intergranular diffusion of Pt along the Σ9 (221)[11̄0] symmetric tilt boundary in fcc Cu / RPBE (remark: the same calculation in r2SCAN missed its lab check; may depend on the cell's width) / Em of the Pt interstitial/interstitialcy along [114̄] 0.84 eV